First-principles data

- an O vacancy near the interface of amorphous SiO2 on monolayer MoS2, 4.1 Å into the amorphous SiO2 from interface 1, at a site bonded to 2 Si: HSE06+D3(BJ) (remark: one site in one model; shallow levels aren't counted) energetically favored charge state across the whole bandgap of monolayer (ML) MoS2 0.00 e